Compound  Space group  System  Functional  Remark  Result
copper (Cu)  No. 225  decohesion at a (100) layer of tin atoms substituting for copper, 1 Sn per 4 primitive in-plane unit cells (planar density 3.92 × 10¹⁴ cm⁻²), electrically neutral cell, fracture plane between layers initially 1.79 Å apart  PBEsol on rescaled r2SCAN geometries  not checked against measurements  energy per unit cross-sectional area to cleave into two relaxed surfaces 2.74 J m-2
Pd₂Zn  No. 62  -  rev-vdW-DF2  not checked against measurements; counts from a falsely ferromagnetic state of an element  ΔHf(298 K), harmonic approximation -0.457 eV per atom
elementary step Ta(NH₂)F* → Ta(NH)F* + H* on the N-terminated (101̄1) surface of ε-phase TaN  -  -  harmonic transition-state theory on RPBE//rev-vdW-DF2  -  log₁₀ of the forward rate constant kf (s⁻¹) at 200 °C 4.8; log₁₀ of the forward rate constant kf (s⁻¹) at 300 °C 6.3; log₁₀ of the forward rate constant kf (s⁻¹) at 400 °C 7.3; base-10 logarithm of the per-site reverse rate constant in s⁻¹ at 300 °C and unit coverages -2.6
gas-phase ligand exchange Cu(acac)2 + SiH3N(CH3)2 → Cu(N(CH3)2)(acac) + SiH3OC(CH3)(CHC(CH3)(O))  -  acac: acetylacetonate  PW6B95-D3(BJ)//ωB97X-D3(BJ)  not checked against measurements  ΔH_rxn at 298 K 90.2 kJ mol⁻¹
α-cristobalite SiO₂ cut along the (101) plane and hydroxylated to 4.9 Q³ Si–OH groups per nm²  -  etch step (*O)3SiBr + HF(g) + H2O(g) → (*O)3SiF + HBr(g) + H2O(g) (HF replacing Br, with H2O as the proton's relay), 1.63 nm² supercell  HSE06-D3(BJ)//r2SCAN+rVV10 with a CCSD(T) cluster correction  r2SCAN+rVV10 missed its lab check on barriers; a higher saddle may lie on the way; a lower path may exist; the saddle covers only part of the step  activation barrier relative to the adsorbed reactants 1.48 eV; transition state energy ETS referenced to the free reactants 0.29 eV; reverse energy barrier ΔE‡ relative to an intermediate 1.51 eV
single ruthenium adatom on W(110) whose surface layer is a quarter Ta  -  -  r2SCAN+rVV10  the added element's arrangement is assumed  closest W separation at the energetically most favourable adsorption site 2.41 Å; elevation above the unadsorbed surface's outermost atom at the energetically lowest site 1.71 Å; Bader charge at the preferred adsorption site -0.71 e; adatom spin moment magnitude (Hirshfeld) at the preferred adsorption site 0.00 μB
rutile TiO2 with 2 Al for Ti and 1 O vacancy in 8 formula units  -  lowest arrangement found, (101) film at +1% biaxial strain, space group P1, the ideal rutile cell's axes, single domain at 0 K and fixed strain  PBEsol  the same calculation in r2SCAN+rVV10 missed its lab check; undoped rutile TiO2 comes out much too soft  mean zero-frequency dielectric permittivity ε(0) 47.2; static k value in the film thickness direction 69.5; static dielectric tensor component εaa 28.2; static dielectric constant along b 28.8; static dielectric tensor component εcc 84.5
a-HfO₂, initial OH density 6.7 nm⁻², OH → F exchange 6.7 nm⁻²  -  surface unit cell of 1.20 nm²  HSE06//r2SCAN+rVV10  a rebuilt layer, which a real surface needn't reach; one patch of a glass that a learned potential made  surface-modification-induced change in vacuum level relative to the electrostatic potential at the slab center 2.06 eV
amorphous InGaZnO₄ cooled from the melt at 3 K/ps  -  O atom (neighbours Ga at 1.87 Å (which has 4 O), In at 2.13 Å (5 O), Zn at 2.15 Å (5 O), In at 2.55 Å (6 O); 3.91 Å from the defect) at interstitial H (charge -1; as H on metal; nearest metals Zn at 1.6 Å, Zn at 1.8 Å, Ga at 3.0 Å, Zn at 3.4 Å and Zn at 3.4 Å)  LAK ΔSCF on r2SCAN geometries  not checked against measurements; a learned potential made the glass; usually not the lowest form at this charge; includes a lasting rearrangement of the glass; without the cell's charged background, about 0.2 eV higher per unit of positive charge  O 1s core-level binding energy shift relative to the O average in the defect-free film -0.18 eV
clean NiSi(010) (Pnma setting, b the shortest axis)  -  Si atom (bonded to 4 Cl, and to Si of the surface) of intact adsorbed SiCl4, adsorption density 0.89 nm⁻²  r2SCAN+rVV10  the thin slab distorts; the surface is metastable, as it has a lower form; at best metastable, as a reacted form is lower  smallest bonded Si–Cl distance 2.05 Å; Si-Cl bond length (max) 2.38 Å; d(Si_ads–Si_surf) 2.40 Å; height above the topmost non-hydrogen atom of the adsorbate-free surface 2.1 Å
Pd2As  Cmc21  r2SCAN structure, axes a < c < b  HSE06 + Boltzmann transport with a constant mean free path  the same calculation in r2SCAN missed its lab check  apparent carrier density 1/(e·abs(⟨RH⟩)) at 295 K 2.08 ×10²² cm⁻³; Hall mobility per nm of mean free path at 295 K 1.09 cm²/(V s)
Si(111), with one H on each top Si atom  -  ordered monolayer of the alkyne C14H26 (Si-H* + R-C≡CH → Si-CH=CHR*, R = dodecyl)  r2SCAN+rVV10 on rev-vdW-DF2 geometries  this kind of calculation missed its lab check  packing density with the lowest energy per molecule among 3.13, 3.91 and 5.21 3.91 molecules/nm²
gas-phase reaction TaCl3(NMe2)2 → TaCl3(NMe2) + NMe2  -  -  r2SCAN-D4//PBE0-D3(BJ)  not checked against measurements  bond dissociation enthalpy at 298 K 284.2 kJ mol⁻¹
Br loss from RhBr₃⁺ to give RhBr₂⁺ in the gas phase  -  -  ωB97M-V//ωB97X-D3(BJ)  not checked against measurements; a ground state's spin is unsure; the ion may have a lower form  0 K dissociation energy 1.52 eV
clean W(110) vs. a-Si₃N₄ bearing 4.3 NH₂/nm² and 4.3 NH/nm²  -  initial uptake of tetrakis(dimethylamido)hafnium after the inhibitor acetylacetone (enol) (100 Pa; a full layer wherever it stays), gas-phase precursor at a pressure of 10 Pa  transition-state theory on rev-vdW-DF2//r2SCAN+rVV10 (no better than guessing on published processes)  this method missed its lab check on sticking probabilities; first steps on ideal surfaces, not a film's selectivity; one patch of a glass that a learned potential made; the slab has a lower form; this approach missed its lab check on selectivity; uptake on W(110) may be too high  log10(R_W(110)/R_Si₃N₄) for uptake at 150 °C -20.2; log10(R_W(110)/R_Si₃N₄) for uptake at 250 °C -16.4; log10(R_W(110)/R_Si₃N₄) for uptake at 350 °C -13.7
gas-phase dissociation V(OiPr)2 → V(OiPr) + OiPr  -  -  ωB97M-V//ωB97X-D3(BJ)  not checked against measurements  dissociation energy at 0 K 4.81 eV